Calculated properties

double perovskite barium zinc tungstate, -2.4% [110] uniaxial strain | HSE06@PBE | computed smallest direct gap 4.926 eV
Sr3HfZr2O9 (P4/mmm), on the lattice of Sr3HfTi2O9 | HSE06 | computed E_g 5.14 eV